famatinite Ga3AlAs4, (001) facet
functional: DFT (r2SCAN)
surface energy γ: 0.96 J/m^2

MgV4O10 (No. 2)
functional: DFT (r2SCAN)
remark: the magnetic order is undecided
total magnetic moment per atom: 0.13 μ_B/atom

Ni7B3 (No. 186)
functional: DFT (r2SCAN)
r²SCAN adsorption energy of H: -0.556 eV
r²SCAN adsorption energy of CO: -1.95 eV
difference in adsorption energy (H minus CO) at the r2SCAN level: 1.39 eV

Al2MoO6 (No. 136)
functional: r2SCAN, harmonic
r2SCAN wavenumber of the lowest Γ-point optical phonon (negative when imaginary): 87 1/cm
ω_max(Γ) (r2SCAN, no LO-TO splitting): 873 1/cm
r2SCAN frequency of the softest cell-doubling mode (imaginary shown as negative): 72 1/cm
largest imaginary phonon frequency (r2SCAN, given as negative, 0 if none): 0 1/cm
maximum phonon wavenumber at the r2SCAN level: 873 1/cm
first moment of the normalized r2SCAN phonon density of states: 446 1/cm

TmZr5 (No. 189), (30-32) facet
functional: DFT (r2SCAN)
surface energy γ: 1.81 J/m^2

ZnBe2Te3 (No. 9)
functional: hybrid DFT (HSE06)
hole Fermi surface complexity factor (HSE06): 1.7
minimum effective mass of holes over all directions at the HSE06 level: 0.40 m_0
m_h* in the heaviest direction (HSE06): 0.45 m_0
minimum vertical separation between the two highest valence bands near the VBM (HSE06): 0.01 eV
assured HSE06 complexity factor for holes: 1.7
assured hole DOS mass m_dh calculated with the HSE06 hybrid functional: 0.62 m_0

Ca2Co2I (P63/mmc), (0001) surface, slab: large
functional: RPBE
DFT-RPBE OH adsorption energy: -1.67 eV

BiAsTe3 (No. 160), neutral vacancy on the Te sublattice
functional: r2SCAN+rVV10
change in net magnetic moment per vacancy: 0.00 μ_B

Sc5Bi4Se (I4/mmm)
functional: r2SCAN+rVV10
bulk modulus B: 69 GPa

Li3AsO4 (Pmn21)
functional: DFT (r2SCAN)
elastic shear modulus: 41 GPa
elastic modulus: 103 GPa

wolframite-type MnMoO4, u: Mn 0
functional: r2SCAN+U with 0 eV on Mn
OER overpotential: 0.52 V
reaction Gibbs energy ΔG of the OH-to-O step: 1.75 eV
OH adsorption free energy: 0.83 eV

Y7TaPd40Sn8 (No. 139)
functional: DFT (PBEsol)
bulk modulus B: 148 GPa